DFT results

Task: estimate the DFT-r2SCAN result for WNbCSi (Pmm2) (on the lattice of WMoCSi).
Answer: density of states within about 0.2 eV of the Fermi energy 0.536 states/eV per atom, average Fermi velocity 3.655 10⁵ m/s, free-carrier plasma energy averaged over all directions 4.585 eV and (ρλ)_avg over directions 10.99 10⁻¹⁶ Ω m²

Task: estimate the DFT-r2SCAN result for orthorhombic CaSn (Cmcm, orthorhombic).
Answer: density of states within about 0.2 eV of the Fermi energy 0.422 states/eV per atom, free-carrier plasma energy averaged over all directions 2.923 eV and (ρλ)_avg over directions 31.68 10⁻¹⁶ Ω m²